Computed values

formula	system	theory	remark	result
hydroxylated m-ZrO2(-111) surface (4.5 bridging OH/nm²)	reaction C3H9OSi* + H2O → C3H10OSi + OH* at a full inhibitor layer of (dimethylamino)trimethylsilane (bound by SiMe3(NMe2) + H* → SiC3H9* + C2H7N; 3.0 per nm²), surface cell area 1.33 nm²	optB88-vdW//r2SCAN+rVV10	r2SCAN+rVV10 missed its lab check on layers' densities and losses; a higher saddle may lie on the way	activation energy from the adsorbed state 0.89 eV; TS energy relative to separated reactants 0.13 eV
Nb(110) with its terrace covered by 0.8 F per nm²	etch step *NbOF2 + *F → NbOF3(g) (the Nb is an adatom, and takes F from the terrace), 1.23 nm² supercell	r2SCAN+rVV10	not checked against measurements; its electronic state is in doubt; the saddle may be that of another motion	Ea 0.56 eV; effective activation energy Ea,eff (largest uphill climb from any state to a later one, desorption included) 3.88 eV
amorphous SiO2 with 4.1 F per nm²	etch step (*O)2SiF2 + CHF3(g) → (*O)SiF3 + *OCHF2 (CHF3 breaking the Si-O back bond), at the Si that starts bonded to F at 1.56, F at 1.58, O at 1.60 and O at 1.61 Å, whose 1.61 Å bond breaks, 1.45 nm² cell	r2SCAN+rVV10	this method missed its lab check on barriers; one patch of a glass that a learned potential made; one site of one small amorphous model; the surface is metastable, as it has a lower form	activation barrier relative to the adsorbed reactants 2.54 eV; barrier height relative to the separated reactants 2.16 eV; reverse activation energy 2.33 eV; overall forward barrier (maximum energy rise between any two states in reaction order) 2.54 eV
beta-Si3N4 (0001) surface, 6.0 NH2/nm² + 6.0 NH/nm²	reaction N-H* + SiMe3Cl → N-SiMe3* + HCl (first ligand exchange), 1.50 nm² supercell	HSE06-D3(BJ)//r2SCAN+rVV10	r2SCAN+rVV10 missed its lab check on barriers	activation barrier relative to the adsorbed state 1.02 eV; transition state energy with respect to the isolated reactants 0.50 eV; reverse activation energy from an intermediate 0.61 eV; maximum uphill energy along the full pathway through desorption, from any state to any later one 1.02 eV
hydroxyl-terminated α-Al2O3(0001), 15.3 bridging OH per nm²	reaction Ru(dmbd)(CO)3 → Ru(dmbd)(CO)2* + CO (neutral ligand's displacement; dmbd = 2,3-dimethylbutadiene), 1.37 nm² supercell	rev-vdW-DF2//r2SCAN+rVV10	not checked against measurements	activation barrier relative to the adsorbed state 1.73 eV; transition state energy with respect to the isolated reactants 1.19 eV; reverse barrier from the adsorbed products 0.70 eV; maximum uphill energy along the full pathway through desorption, from any state to any later one 1.73 eV
Re(0001) with its terrace covered by 3.8 O per nm²	etch step *ReO + *O → ReO2(g) (the Re is an adatom, and takes O from the terrace), 1.05 nm² supercell	RPBE//r2SCAN+rVV10	not checked against measurements	Ea 0.60 eV; reverse barrier from the adsorbed products 0.33 eV
Si(100)-(2×1), with one H on each dimer atom	reaction Si-H* + Ru(EtCp)(dmpd) → Si-Ru(EtCp)* + Hdmpd (Ru(EtCp)(dmpd) = (2,4-dimethylpentadienyl)(ethylcyclopentadienyl)ruthenium), 1.18 nm² cell	HSE06-D3(BJ)//r2SCAN+rVV10	r2SCAN+rVV10 missed its lab check on barriers; crowded by its periodic images	activation energy from the adsorbed state 1.72 eV; TS energy relative to separated reactants 0.94 eV
unpassivated Ru(0001) surface	reaction TaCl5 → TaCl4* + Cl* (dissociative adsorption), 1.01 nm² supercell	rev-vdW-DF2//r2SCAN+rVV10	r2SCAN+rVV10 missed its lab check on barriers	activation barrier relative to the adsorbed state 0.11 eV; transition state energy with respect to the isolated reactants -3.36 eV; reverse activation energy 0.03 eV; max(Ej − Ei) over all states i and later states j of the reaction path 0.11 eV
clean (111) facet of Cu	reaction CH3S* + H2O → MeSH + OH* at a full inhibitor layer of methanethiol (bound by MeSH → CH3S* + ½ H2; 6.1 per nm²), surface cell area 1.48 nm²	r2SCAN+rVV10	this method missed its lab check on layers' densities and losses; a higher saddle may lie on the way; a lower path may exist	activation energy from the adsorbed state 0.93 eV; TS energy relative to separated reactants 0.62 eV
OH-terminated amorphous TiO2 (4.1 OH nm⁻²)	reaction C4H12NOSi* + H* → C4H13NOSi at a full inhibitor layer of bis(dimethylamino)dimethylsilane (bound by SiMe2(NMe2)2 + H* → SiC4H12N* + C2H7N; 2.0 per nm²), surface cell area 1.46 nm²	optB88-vdW//r2SCAN+rVV10	r2SCAN+rVV10 missed its lab check on layers' densities and losses; a higher saddle may lie on the way; one patch of a glass that a learned potential made	Ea 0.87 eV
clean TiN(100)	reaction [C5H7O2]* + Ru(dmbd)(CO)3 → [C5H7O2]Ru(dmbd)(CO)2* + CO (Ru(dmbd)(CO)3 = tricarbonyl(2,3-dimethylbutadiene)ruthenium) at a full inhibitor layer of acetylacetone (enol) (bound by Hacac → C5H7O2* + ½ H2; 3.4 per nm²), surface cell area 1.78 nm²	optB88-vdW//r2SCAN+rVV10	not checked against measurements; from a constrained structure, not a true saddle; its electronic state is in doubt	activation energy from the adsorbed state 5.47 eV
AlN(0001) with θ(NH2) = 0.75 and θ(NH3) = 0.25 per top-layer Al atom	reaction N-H* + RuO4 → N-RuO3(OH)*, surface cell area 1.00 nm²	HSE06-D3(BJ)//r2SCAN+rVV10	r2SCAN+rVV10 missed its lab check on barriers; the polar slab has an unscreened field	activation energy from the adsorbed state 2.26 eV; TS energy relative to separated reactants 1.84 eV
clean, fully strained Si0.5Ge0.5(001)-2×1, lattice-matched in plane to Si (strain −2.0%)	reaction P (adatom) + Si (top layer) → P (top layer) + Si (adatom) (an adatom's exchange into the top layer), 2.36 nm² supercell	r2SCAN+rVV10	not checked against measurements; one random arrangement of the alloy	Ea 1.11 eV; reverse activation energy 0.97 eV; max(Ej − Ei) over all states i and later states j of the reaction path 1.11 eV
clean amorphous InGaZnO4 surface	reaction H2 → H* + H* (dissociative adsorption), cell area 1.16 nm²	RPBE//r2SCAN+rVV10	r2SCAN+rVV10 missed its lab check on barriers; one patch of a glass that a learned potential made	energy barrier relative to the adsorbed reactants 0.23 eV; ETS relative to the separated reactants 0.24 eV
amorphous HfO2 with 6.7 F per nm²	ligand transfer F* + SnCl4 → Cl* + SnFCl3, which hands Cl to a top Hf atom (originally bonded to 5 F and 1 O), 1.19 nm² cell	RPBE//r2SCAN+rVV10	r2SCAN+rVV10 missed its lab check on barriers; a higher saddle may lie on the way; a lower path may exist; one patch of a glass that a learned potential made; the barrier may be largely the molecule's release from another site; the surface is metastable, as it has a lower form	activation barrier relative to the adsorbed state 0.89 eV; TS energy relative to separated reactants 1.15 eV; reverse barrier from the adsorbed products 0.34 eV; effective activation energy Ea,eff (largest uphill climb from any state to a later one, desorption included) 1.15 eV
clean SrO-terminated (001) surface of tetragonal SrTiO3	etch step SF4(g) → F (on 2 Sr) + F (on 3 Sr and 1 Ti) + SF2 (on 2 O and 2 Sr) (SF4 breaking its S-F bond), 1.21 nm² supercell	HSE06-D3(BJ)//r2SCAN+rVV10	not checked against measurements; the path starts from an adduct; the saddle covers only a later part of the step	activation energy referenced to the starting configuration of the path 0.05 eV; TS energy relative to separated reactants -2.66 eV
clean (110) facet of Mo	reaction Mo(PhEt)2 → C16H19Mo* + H* (by C-H scission; Mo(PhEt)2 = bis(ethylbenzene)molybdenum) at a full inhibitor layer of (dimethylamino)trimethylsilane (bound by SiMe3(NMe2) → SiC5H14N* + ½ H2; 2.0 per nm²), surface cell area 1.54 nm²	r2SCAN+rVV10	not checked against measurements; an unconfirmed saddle	activation energy from the adsorbed state 1.26 eV
Rh(111) with its terrace covered by 1.0 F per nm²	etch step *RhF + *F → RhF2(g) (the Rh is an adatom, and takes F from the terrace), 0.99 nm² supercell	RPBE//r2SCAN+rVV10	not checked against measurements; a higher saddle may lie on the way; its electronic state is in doubt; r2SCAN+rVV10's magnetism here may be an artefact	Ea 0.10 eV; reverse barrier from the adsorbed products 0.23 eV
clean (110) facet of W	reaction acetone → C3H5O* + H* (by C-H scission), surface cell area 1.13 nm²	r2SCAN+rVV10	this method missed its lab check on barriers; the adsorbed molecule has a nearly broken bond	activation energy from the adsorbed state 0.44 eV
wz-CoO(0001) with 5.7 bridging OH nm⁻², as a model of the native oxide on cobalt	reaction C2H3O2* + H2 → AcOH + H* at a full inhibitor layer of acetic acid (bound by AcOH + OH* → C2H3O2* + H2O; 5.7 per nm²), surface cell area 1.40 nm²	rev-vdW-DF2//r2SCAN+rVV10	r2SCAN+rVV10 missed its lab check on layers' densities and losses; a higher saddle may lie on the way; the saddle may be that of another motion; the top comes before the co-reactant splits; this method nearly closes the oxide's gap	activation energy from the adsorbed state 0.89 eV; TS energy relative to separated reactants 0.81 eV
adsorbate-free Si(001)-(2×1) with one Ga atom immediately below the reaction site	reaction PH3(g) → PH2* + H* (dissociative adsorption) at the two atoms of one dimer (bare Si and bare Si), 2.36 nm² supercell	rev-vdW-DF2//r2SCAN+rVV10	r2SCAN+rVV10 missed its lab check on barriers; the adsorbed state is at another site	activation barrier relative to the adsorbed state 0.73 eV
H-covered InP(001)-2×2	reaction SiH4(g) + H* → SiH3* + H2(g) (exchange with a surface group; the molecule's H atom bonds to the surface group's H atom, and the rest of the molecule stays on the surface) at a surface P atom, a single H on every dimer, surface cell of 1.39 nm²	RPBE//r2SCAN+rVV10	not checked against measurements	activation barrier relative to the adsorbed state 1.50 eV; transition state energy with respect to the isolated reactants 1.71 eV; reverse barrier from the adsorbed products 1.26 eV; maximum uphill energy along the full pathway through desorption, from any state to any later one 1.71 eV
Ge(100)-(2×1):H, one H per surface dimer atom	reaction Ge-H* + ZnEt2 → Ge-ZnEt* + C2H6 (ligand exchange on a hydrogen-ended surface), 1.28 nm² supercell	ωB97M-V//r2SCAN+rVV10	not checked against measurements	activation barrier relative to the adsorbed state 1.47 eV; transition state energy with respect to the isolated reactants 0.86 eV; reverse barrier from the adsorbed products 2.39 eV; maximum uphill energy along the full pathway through desorption, from any state to any later one 1.47 eV
otherwise clean Si(001)-2×1, with one P atom just under the site	reaction SiH3* → SiH2* + H* (decomposition of an adsorbed fragment; the group's H moves to a surface Si atom that is three or more bonds from its site, and its Si atom bonds to a surface Si atom that is two bonds from its site) at the two atoms of one dimer (Si-SiH3 and Si-H), 2.36 nm² cell	r2SCAN+rVV10	this method missed its lab check on barriers; a bare dimer is flat rather than buckled in some state; a lower path may exist; its electronic state is in doubt	Ea 0.86 eV; reverse activation energy 1.83 eV
4H-SiC(0001) surface with each topmost Si atom terminated by one H atom	etch step (*C)3SiH + HF(g) + H2O(g) → (*C)3SiF + H2(g) + H2O(g) (HF replacing H, with H2O as the proton's relay), cell area 0.98 nm²	RPBE//r2SCAN+rVV10	r2SCAN+rVV10 missed its lab check on barriers; on the hexagonally stacked one of this polytype's two terraces	activation barrier relative to the adsorbed reactants 1.88 eV; barrier height relative to the separated reactants 1.59 eV; reverse barrier from the adsorbed products 2.74 eV
bare GaN(10-10)	etch step (*Cl)2(*N)GaCl → the surface without it + GaCl3(g) (GaCl3 leaving; once the site has reacted with 3 Cl2), 0.99 nm² cell	HSE06-D3(BJ)//r2SCAN+rVV10	not checked against measurements; it's only for a move to another site; the saddle may be that of another motion	Ea 0.72 eV; reverse activation energy from an intermediate 1.87 eV; largest forward energy span between any two states of the reaction profile, including desorption 3.24 eV
amorphous-phase Si2N2O	reaction Si-O + NH3 → Si-NH2 + H-O of one molecule with one Si-O bond, at the bond with the most stable TS found	r2SCAN+rVV10	barely checked against measurements; a learned potential made the glass; probably about 0.2 eV too low, to judge by coupled cluster on molecules; the attacked bond doesn't fully break	activation energy relative to the molecule's lowest-energy state next to the bond 1.28 eV
Ir(111) with its terrace covered by 1.0 O per nm²	etch step *IrO + *O → IrO2(g) (the Ir is an adatom, and takes O from the terrace), 1.02 nm² supercell	rev-vdW-DF2//r2SCAN+rVV10	not checked against measurements; a higher saddle may lie on the way	Ea 0.92 eV; reverse barrier from the adsorbed products 0.42 eV
amorphous-phase MgSiO3	reaction Si-O + H2O → Si-OH + H-O of one molecule with one Si-O bond, one scissile bond (1.6 Å, chosen for a low TS), attacked Si center bound to 4 O, leaving-group O to 1 Si and 3 Mg at 116°, 118° and 139° to the scissile bond	r2SCAN on r2SCAN+rVV10 geometries	barely checked against measurements; a learned potential made the glass; other bonds change too; probably about 0.2 eV too low, to judge by coupled cluster on molecules; the search is unsure in glasses with a metal; includes the molecule's move from another atom, where it may react more easily; the attacked bond doesn't fully break	activation energy relative to the molecule's lowest-energy state next to the bond 1.25 eV
amorphous-phase Na2Si2O5	reaction Si-O + H2O → Si-OH + H-O of one molecule with one Si-O bond, one typical scissile bond of 1.58 Å, first coordination shell of the attacked Si: 4 O, of the leaving O: 1 Si, 3 Na at 92°, 108° and 132° from the bond	r2SCAN+rVV10	barely checked against measurements; a learned potential made the glass; other bonds change too; probably about 0.2 eV too low, to judge by coupled cluster on molecules; the search is unsure in glasses with a metal; includes the molecule's move from another atom, where it may react more easily; the attacked bond doesn't fully break	activation energy relative to the molecule's lowest-energy state next to the bond 0.87 eV
(0001)-oriented cobalt with a clean surface	etch step XeF2(g) → F (on 3 Co) + XeF (on 2 Co) (XeF2 breaking its Xe-F bond), 0.84 nm² supercell	r2SCAN+rVV10	not checked against measurements; no saddle was found	activation energy referenced to the starting configuration of the path 0.00 eV
clean, fully strained Si0.75Ge0.25(001)-2×1, lattice-matched in plane to Si (strain −1.0%)	reaction SiH4(g) → SiH3* + H* (dissociative adsorption) at the two atoms of one dimer (bare Si and bare Si), 2.36 nm² supercell	rev-vdW-DF2//r2SCAN+rVV10	r2SCAN+rVV10 missed its lab check on barriers; one random arrangement of the alloy	activation barrier relative to the adsorbed state 0.41 eV; transition state energy with respect to the isolated reactants 0.02 eV; reverse activation energy 1.98 eV